| crystal | space group | system | method | remark | separation of the neighboring tantalum atoms pulled apart most under tensile loading to 22.5% strain [Å] | separation of the neighboring tantalum atoms pulled apart most under tensile loading to 25% strain [Å] | separation of the neighboring tantalum atoms pulled apart most under tensile loading to 27.5% strain [Å] | separation of the neighboring tantalum atoms pulled apart most under tensile loading to 30% strain [Å] | separation of the neighboring tantalum atoms pulled apart most under tensile loading to 32.5% strain [Å] | separation of the neighboring tantalum atoms pulled apart most under tensile loading to 35% strain [Å] |
|---|---|---|---|---|---|---|---|---|---|---|
| Ta | Im-3m | under a constant hydrostatic pressure of 4 GPa, in tension along [111], other stresses relaxed, stress and strain counted from the hydrostatic state | DFT-r2SCAN | the structure may change to another form before the highest stress; past the first instability in r2SCAN | 3.482 | 3.553 | 3.624 | 3.695 | 3.766 | 3.837 |